First-principles data

formula, case, functional, remark, log10(k_f/s⁻¹) at 200 °C, log10(k_f/s⁻¹) at 300 °C, log10(k_f/s⁻¹) at 400 °C, "log₁₀(k_−1/s⁻¹), reverse step, per site with θ = 1 for each reacting adsorbate, T = 300 °C"
reaction Ru(Me-amd)(CO)* → Ru(Me-amd)* + CO* on Ru(0001), "Me-amd: N,N'-dimethylacetamidinate", harmonic transition-state theory on r²SCAN+rVV10//rev-vdW-DF2, "the same calculation in rev-vdW-DF2 missed its lab check on barriers; close to its periodic image, so may depend on the cell's size", 10.0, 10.5, 10.8, 12.4
MoOCl₂(a) → MoOCl(a) + Cl(a) on the Mo(110) facet, -, harmonic transition-state theory on RPBE//rev-vdW-DF2, -, 12.5, 12.5, 12.5, 7.3